r²SCAN run on WO2Cl2·H2O (Pmn21) finished: density = 4.06 g/cm³, E_hull (compound itself excluded from the hull) = 13 meV atom⁻¹, cohesive energy per atom = 4.47 eV atom⁻¹
r²SCAN run on SrIrAs (P213) finished: density = 8.42 g/cm³, E_hull (compound itself excluded from the hull) = -28 meV atom⁻¹, cohesive energy per atom = 4.83 eV atom⁻¹, electronic density of states at the Fermi level N(E_F) = 0.21 per eV per atom
r2SCAN+rVV10 run on CaBiS2I (C2/m) finished: density = 5.09 g/cm³, E_hull (compound itself excluded from the hull) = 20 meV atom⁻¹, cohesive energy per atom = 3.75 eV atom⁻¹
r²SCAN run on NaMgSb (Pnma) finished: density = 3.56 g/cm³, cohesive energy per atom = 2.44 eV atom⁻¹
r²SCAN run on CuAgZn4 (F-43m) finished: density = 8.42 g/cm³, electronic density of states at the Fermi level N(E_F) = 0.196 per eV per atom
r2SCAN+D4 run on Ta2O3Cl4 (C2/m) finished: density = 4.61 g/cm³, E_hull (compound itself excluded from the hull) = 4 meV atom⁻¹
BEEF-vdW run on PbInBr3 (R-3) finished: density = 4.45 g/cm³
r²SCAN run on Sr2LaN2Cl (P-3m1) finished: density = 4.88 g/cm³, E_hull (compound itself excluded from the hull) = 7 meV atom⁻¹, cohesive energy per atom = 4.69 eV atom⁻¹
vdW-DF3-opt2 run on RbRuP (P4/nmm) finished: density = 4.18 g/cm³, E_hull (compound itself excluded from the hull) = -33 meV atom⁻¹, electronic density of states at the Fermi level N(E_F) = 0.47 per eV per atom
r2SCAN+rVV10 run on KBiF6 (Pmn21) finished: density = 4.36 g/cm³, cohesive energy per atom = 3.50 eV atom⁻¹
r2SCAN+rVV10 run on Mg3ZnTe4 (I-42m) finished: density = 4.20 g/cm³, E_hull (compound itself excluded from the hull) = 13 meV atom⁻¹, cohesive energy per atom = 3.04 eV atom⁻¹
r²SCAN run on RbYSnF6 (P21/m) finished: density = 4.24 g/cm³, E_hull (compound itself excluded from the hull) = 69 meV atom⁻¹, cohesive energy per atom = 4.92 eV atom⁻¹
r²SCAN run on SrAg2ZrF8 (I4/mmm) finished: density = 5.25 g/cm³, E_hull (compound itself excluded from the hull) = 46 meV atom⁻¹, cohesive energy per atom = 4.81 eV atom⁻¹
optB86b-vdW run on K2PdPt (Pmma) finished: density = 5.11 g/cm³, E_hull (compound itself excluded from the hull) = 204 meV atom⁻¹, electronic density of states at the Fermi level N(E_F) = 0.63 per eV per atom
r²SCAN run on CaMgIn (Pnma) finished: density = 3.61 g/cm³, E_hull (compound itself excluded from the hull) = 6 meV atom⁻¹, cohesive energy per atom = 2.48 eV atom⁻¹, electronic density of states at the Fermi level N(E_F) = 0.58 per eV per atom
r²SCAN run on fluorite-type ScH2 (Fm-3m) finished: density = 2.89 g/cm³, E_hull (compound itself excluded from the hull) = -33 meV atom⁻¹, cohesive energy per atom = 3.64 eV atom⁻¹, electronic density of states at the Fermi level N(E_F) = 0.22 per eV per atom [experimental value: density = 2.851 g/cm³ (CaF2 type, 298 K)]
BEEF-vdW run on YbBeSi (P4/nmm) finished: density = 6.74 g/cm³, electronic density of states at the Fermi level N(E_F) = 0.43 per eV per atom
r²SCAN run on SrCu2Te2 (Pnma) finished: density = 6.34 g/cm³, cohesive energy per atom = 3.62 eV atom⁻¹
r²SCAN run on PaBO4 (I41/amd) finished: density = 7.73 g/cm³, cohesive energy per atom = 7.24 eV atom⁻¹
r2SCAN+D4 run on AlSbBr5 (P-1) finished: density = 3.43 g/cm³, E_hull (compound itself excluded from the hull) = 53 meV atom⁻¹
r²SCAN run on CaBeAl2B (I4mm) finished: density = 2.57 g/cm³, electronic density of states at the Fermi level N(E_F) = 0.17 per eV per atom
r²SCAN run on NaGa5Ti2O12 (Pbam) finished: density = 4.99 g/cm³, E_hull (compound itself excluded from the hull) = -3 meV atom⁻¹, cohesive energy per atom = 5.40 eV atom⁻¹
r²SCAN run on CaPd2Cd2 (I4/mmm) finished: density = 7.35 g/cm³, E_hull (compound itself excluded from the hull) = 81 meV atom⁻¹, cohesive energy per atom = 2.96 eV atom⁻¹, electronic density of states at the Fermi level N(E_F) = 0.33 per eV per atom
r2SCAN+rVV10 run on NaAlSnS4 (I-4) finished: density = 2.80 g/cm³, E_hull (compound itself excluded from the hull) = 40 meV atom⁻¹, cohesive energy per atom = 3.94 eV atom⁻¹